DFT results

| formula | case | functional | remark | minimum segregation energy over all sites, relative to the most stable bulk Rh site (negative if bound) [eV] |
|---|---|---|---|---|
| F in fcc Rh (at the Σ7 (321)[-111] STGB) | 1.23 solutes per nm² of boundary | GGA-PBEsol | the same calculation in r2SCAN missed its lab check | -1.46 |